DFT results

Within r2SCAN, ZnO(000-1) covered by Re₃B is found to have an interface energy E_int of 2.59 J/m².